formula & symmetry & functional & bare Drude plasma energy [eV] & minimum unscreened ħω_p over polarizations [eV] & lowest volume plasmon energy Ep [eV] & negative of the ratio of the real to the imaginary part of the permittivity at 633 nm & solar absorptance at zero transmittance [%] & VLT (10 nm film) [%] \\
\hline
La2PdAl10 & I4/mmm, no. 139 & r²SCAN & 3.39 & 2.02 & 14.19 & 0.13 & 38 & 17 \\
CaCu4Ga & P-6m2, no. 187 & r²SCAN & 6.51 & 5.57 & 12.65 & 1.5 & 27 & 45 \\